First-principles data

mBJ gives CFNaO₃Zn (space group P6̄m2) (pressure: 2 GPa) (remark: doubtful) a hole conductivity effective mass (directional harmonic mean) of 3.810 mₑ.

GGA-PBEsol predicts that Pb5C4Ge (space group R3m) has a cell length a of 3.824 angstrom, a c of 49.09 angstrom, a calculated density of 9.266 g cm⁻³, a mean distance to the closest neighbouring atom of 2.332 angstrom, a shortest bond length from Pb to its first coordination sphere of 2.261 angstrom and a longest Pb–X distance (X = first-shell neighbor) of 2.335 angstrom.